Simulation summary

crystal	symmetry	functional	result
orthorhombic Sr2CaSn5	Cmcm	r²SCAN	shortest Sn–Sn bond length 2.99 Å; Ca–Sn nearest-neighbor distance 3.23 Å; Sr–Sn nearest-neighbor distance 3.40 Å
hexagonal Mg6RuGa2	P-62m	r²SCAN	Mg–Ru nearest-neighbor distance 2.72 Å; Mg–Ga nearest-neighbor distance 2.87 Å
tetragonal Sc4BiSb2	I-42d	r²SCAN	Sc–Sb nearest-neighbor distance 2.96 Å; Sc–Bi nearest-neighbor distance 3.02 Å
K2ZrH6	Ama2	r²SCAN	Zr–H nearest-neighbor distance 1.94 Å; shortest H–H bond length 2.12 Å; K–H nearest-neighbor distance 2.60 Å
trigonal NaCdInBr6	P312	r2SCAN+rVV10	In–Br nearest-neighbor distance 2.69 Å; Cd–Br nearest-neighbor distance 2.76 Å; Na–Br nearest-neighbor distance 2.96 Å
orthorhombic Zr3CoB7	Cmcm	r²SCAN	shortest B–B bond length 1.76 Å; Co–B nearest-neighbor distance 2.21 Å; Zr–B nearest-neighbor distance 2.47 Å
monoclinic AlTaO4	P21/c	r²SCAN	Al–O nearest-neighbor distance 1.89 Å; Ta–O nearest-neighbor distance 1.96 Å
orthorhombic NiAgIn	Cmcm	r²SCAN	Ni–In nearest-neighbor distance 2.64 Å; Ni–Ag nearest-neighbor distance 2.74 Å
hexagonal CuNb3Se6	P63/mcm	r²SCAN	Cu–Se nearest-neighbor distance 2.57 Å; Nb–Se nearest-neighbor distance 2.60 Å
orthorhombic Sc2AgZn	Cmcm	r²SCAN	Sc–Ag nearest-neighbor distance 2.87 Å; Sc–Zn nearest-neighbor distance 2.91 Å
trigonal Sr3Mn2IrO9	P-3m1	r2SCAN+U	Mn–O nearest-neighbor distance 1.92 Å; Ir–O nearest-neighbor distance 1.93 Å; Sr–O nearest-neighbor distance 2.73 Å
CsNpGeI6	C2	r2SCAN+U	Ge–I nearest-neighbor distance 3.01 Å; Np–I nearest-neighbor distance 3.13 Å; Cs–I nearest-neighbor distance 3.87 Å
Li4PdCd	Cmcm	r²SCAN	shortest Li–Li bond length 2.53 Å; Pd–Cd nearest-neighbor distance 2.76 Å
monoclinic NaTbSi2O6	P21/c	r²SCAN	Si–O nearest-neighbor distance 1.59 Å; Tb–O nearest-neighbor distance 2.23 Å; Na–O nearest-neighbor distance 2.31 Å
Rb3Ce2US6	C2/m	r2SCAN+rVV10	U–S nearest-neighbor distance 2.84 Å; Ce–S nearest-neighbor distance 2.88 Å; Rb–S nearest-neighbor distance 3.33 Å
triclinic C8H10Cl2O2Ru	P-1	r2SCAN+rVV10	H–O nearest-neighbor distance 0.98 Å; H–C nearest-neighbor distance 1.08 Å; C–O nearest-neighbor distance 1.33 Å; Ru–C nearest-neighbor distance 2.14 Å; H–Cl nearest-neighbor distance 2.20 Å; Ru–Cl nearest-neighbor distance 2.42 Å
triclinic C15H17NO4	P-1	r2SCAN+rVV10	H–O nearest-neighbor distance 0.99 Å; H–N nearest-neighbor distance 1.03 Å; C–H nearest-neighbor distance 1.08 Å; C–O nearest-neighbor distance 1.26 Å; shortest C–C bond length 1.39 Å
tetragonal CaLaNi4Ge4	P4/mmm	r²SCAN	Ni–Ge nearest-neighbor distance 2.36 Å; Ca–Ge nearest-neighbor distance 3.20 Å; La–Ge nearest-neighbor distance 3.22 Å
DyPd2Si	Pnma	r²SCAN	Pd–Si nearest-neighbor distance 2.47 Å; Dy–Pd nearest-neighbor distance 2.96 Å
trigonal TlInSnCl6	P312	r2SCAN+rVV10	In–Cl nearest-neighbor distance 2.53 Å; Sn–Cl nearest-neighbor distance 2.84 Å; Tl–Cl nearest-neighbor distance 3.16 Å
monoclinic Cs3BaCe2S6	C2/m	r2SCAN+rVV10	Ce–S nearest-neighbor distance 2.82 Å; Ba–S nearest-neighbor distance 3.11 Å; Cs–S nearest-neighbor distance 3.38 Å
tetragonal LaNi2GaSn	P4/nmm	r²SCAN	Ni–Ga nearest-neighbor distance 2.44 Å; Ni–Sn nearest-neighbor distance 2.54 Å; La–Ga nearest-neighbor distance 3.27 Å
orthorhombic Ba6Ag5In	Immm	r²SCAN	Ba–Ag nearest-neighbor distance 3.51 Å; Ba–In nearest-neighbor distance 3.59 Å
monoclinic MgFeW2N4	P21/m	r²SCAN	W–N nearest-neighbor distance 2.10 Å; Fe–N nearest-neighbor distance 2.16 Å; Mg–N nearest-neighbor distance 2.18 Å